When an In atom (bonded to 6 O; 3.16 Å from the defect) at interstitial H (charge +1; as a hydroxyl; nearest metals Zn at 2.3 Å, Ga at 2.4 Å, Zn at 2.4 Å, In at 2.6 Å and Zn at 2.7 Å) in InGaZnO4 (amorphous, quench rate = 3 K/ps) is calculated with HSE06 on r²SCAN geometries (remark: such values missed their lab check, which had only other elements; a learned potential made the glass), the quadrupole coupling constant C_Q of ¹¹⁵In is 238 MHz.